thermal (plasma-free) ALD of Mo on the (111) face of molybdenum with each Mo((CH3)3CN)2(N(CH3)2)2 dose followed by a dose of Si2H6, doses: 10 Pa for 2 s then 100 Pa for 10 s, with 5 s purges; a mean-field microkinetic model on rev-vdW-DF2 (worse than guessing on published processes) (remark: this model missed its lab check; the model has no sink for the precursor's carbon, so any that stays limits growth; no growth of Mo, with solid MoSi2 favoured; that may be false, as this functional puts deposition too far uphill); net Mo gain per ALD cycle at a substrate temperature of 300 °C 0.00 atoms/nm²; net Mo gain per ALD cycle at a substrate temperature of 400 °C 0.00 atoms/nm²